Simulation summary

tantalum vacancy in amorphous Ta75Si25 (sample mean, one value per site) was studied in DFT-r2SCAN (remark: not checked against measurements; a learned potential made the glass; sites were chosen for an easy hop of the host's atom), where its vacancy hopping barrier through exchange with a neighbouring Ta atom equals 0.48 eV.